tetragonal CoNi₂Ga₃ (P4/mmm) was studied in SevenNet-0 (machine-learned potential), where its Voigt–Reuss–Hill shear modulus equals 29.69 GPa, its E_Hill equals 83.82 GPa, its second-order elastic constant C11 equals 167.4 GPa, its second-order elastic constant C12 equals 153.6 GPa, its second-order elastic constant C13 equals 150.4 GPa and its second-order elastic constant C33 equals 177.7 GPa.
cubic BaAu₃Si (Pm3̄m) was studied in r2SCAN meta-GGA, where its theoretical energy gap equals 0.00 eV.
tetragonal La₂Rh₄NiPdB₂ (I4/mmm) was studied in HSE06 hybrid DFT, where its volume equals 15.1 A^3/atom.
Within GGA-PBEsol, tetragonal MoGeAs (P4/nmm) (constrained to the NbGeAs lattice) is found to have a mean density of states in a window of roughly ±0.2 eV centred on EF of 0.738 states/eV per atom, a ħω_p (directional average) of 3.758 eV, a Drude ħω_p (ab-plane component) of 3.939 eV, an intraband plasma frequency ωp (E ∥ c) of 3.367 eV, a direction-averaged ρλ of 12.49 10⁻¹⁶ Ω m² and a ρ0λ within the basal plane of 11.76 10⁻¹⁶ Ω m².
Within PET-OMAD-S (machine-learned potential), trigonal MgBe₂P₂ (P3̄m1) is found to have a volume of 14.1 A^3/atom.
Within GGA-PBEsol, rhombohedral GdScO₂ (R3̄m) (at a pressure of 12 GPa) is found to have a volumetric change of -8.363 %.
Within SevenNet-0+D3(BJ) (machine-learned potential), orthorhombic ordered Al₀.₅In₀.₅OCl (Pmm2) is found to have a volume of 17.6 A^3/atom.
Within SevenNet-l3i5 (machine-learned potential), hexagonal ordered Zr₀.₅Ti₀.₅As (P6₃mc) (remark: without LO-TO splitting) is found to have a highest optical phonon frequency at Γ of 230 cm^-1.